Simulation summary

Calculations on As on N's site next to Be on Ga's site in wurtzite GaN (P63mc) (charge +1, Cs symmetry, local vibrational mode: the 5th highest of 7, in a phonon gap) with r²SCAN (remark: its lab check passed, but had no case like this; the structure may be metastable in r2SCAN; the structure changed as it relaxed) yield a ν_harm(¹⁵N) − ν_harm(¹⁴N) for substitution of one N at a distance of 1.71 Å from the defect Be of -7.5 1/cm.